DFT results

LuInScAlO6 (space group R3) was studied in PBEsol, where its static ε_r equals 15.1.
Ti2GeO6 (space group C2, monoclinic) was studied in PBEsol, where its static ε_r equals 7.2.
sodium nitrite (space group Imm2, orthorhombic) was studied in PBEsol, where its static ε_r equals 5.0. Experimentally, it has a static permittivity of 8.
Within PBE, ZrCoBi (space group F-43m) (remark: doubtful) is found to have a static ε_r of 30.6.
TiGeO4 (space group Cmmm, orthorhombic) was studied in PBE (remark: doubtful), where its static ε_r equals 146.0.
Ge5SiN8 (space group I-4, tetragonal) was studied in LDA, where its static ε_r equals 11.2.
Within PBEsol, CsRbO2 (space group Imm2, orthorhombic) is found to have a static ε_r of 7.0.
Within PBEsol, Zn4SeTe3 (space group Amm2) (remark: doubtful) is found to have a static ε_r of 11.8.